Calculated properties

Formula	Space group	Method	Result
AsIn<sub>4</sub>NP<sub>2</sub>	No. 160	HSE06	second-order elastic constant C<sub>33</sub> 147.6 GPa; second-order elastic constant C<sub>44</sub> 29.50 GPa; Poisson's ratio (Voigt–Reuss–Hill average) 0.312; Vickers hardness predicted by an empirical model 4.759 GPa; polycrystalline longitudinal sound velocity 4.639 km s⁻¹; aggregate shear-wave velocity V<sub>S</sub> 2.425 km s⁻¹
CsCaAs (cesium calcium arsenide)	No. 129	PBEsol	second-order elastic constant C<sub>33</sub> 34.46 GPa; second-order elastic constant C<sub>44</sub> 6.83 GPa; Poisson's ratio (Voigt–Reuss–Hill average) 0.277; polycrystalline longitudinal sound velocity 3.111 km s⁻¹; aggregate shear-wave velocity V<sub>S</sub> 1.727 km s⁻¹; Debye temperature from elastic wave velocities 174.0 K
NbVW	P-3m1	PBEsol	second-order elastic constant C<sub>33</sub> 285.5 GPa; second-order elastic constant C<sub>44</sub> 63.29 GPa; highest Γ-point phonon frequency of the simulation cell 274.7 cm^-1; V<sub>2</sub>W–Nb<sub>2</sub>W mixing energy (P-3m1 endmembers as reference) 31.04 meV/atom; Poisson's ratio (Voigt–Reuss–Hill average) 0.398; polycrystalline longitudinal sound velocity 5.008 km s⁻¹
GeSc<sub>2</sub>Te	No. 194	HSE06	second-order elastic constant C<sub>33</sub> 128.2 GPa; second-order elastic constant C<sub>44</sub> 58.77 GPa; Poisson's ratio (Voigt–Reuss–Hill average) 0.239; polycrystalline longitudinal sound velocity 5.139 km s⁻¹; aggregate shear-wave velocity V<sub>S</sub> 3.011 km s⁻¹; Debye temperature from elastic wave velocities 348.0 K
Ta-Pt compound Ta<sub>2</sub>Pt<sub>3</sub>	No. 139	HSE06	second-order elastic constant C<sub>33</sub> 431.3 GPa; second-order elastic constant C<sub>44</sub> 132.9 GPa; Poisson's ratio (Voigt–Reuss–Hill average) 0.301; polycrystalline longitudinal sound velocity 4.585 km s⁻¹; aggregate shear-wave velocity V<sub>S</sub> 2.444 km s⁻¹; Debye temperature from elastic wave velocities 323.2 K
C<sub>4</sub>Mo<sub>2</sub>SiZr	No. 156	PBEsol	second-order elastic constant C<sub>33</sub> 308.7 GPa; second-order elastic constant C<sub>44</sub> 64.16 GPa; Poisson's ratio (Voigt–Reuss–Hill average) 0.339; polycrystalline longitudinal sound velocity 7.159 km s⁻¹; aggregate shear-wave velocity V<sub>S</sub> 3.537 km s⁻¹; Debye temperature from elastic wave velocities 507.2 K
Cd5Sn3Se8	R-3m	PBEsol	second-order elastic constant C<sub>33</sub> 90.58 GPa; second-order elastic constant C<sub>44</sub> 30.26 GPa; Poisson's ratio (Voigt–Reuss–Hill average) 0.323; polycrystalline longitudinal sound velocity 3.841 km s⁻¹; aggregate shear-wave velocity V<sub>S</sub> 1.964 km s⁻¹; Debye temperature from elastic wave velocities 227.8 K
LiMg<sub>2</sub>AlSe<sub>4</sub> (lithium magnesium aluminum selenide)	No. 82	optB88-vdW	second-order elastic constant C<sub>33</sub> 56.78 GPa; second-order elastic constant C<sub>44</sub> 24.40 GPa; Poisson's ratio (Voigt–Reuss–Hill average) 0.318; polycrystalline longitudinal sound velocity 4.520 km s⁻¹; aggregate shear-wave velocity V<sub>S</sub> 2.335 km s⁻¹; Debye temperature from elastic wave velocities 265.4 K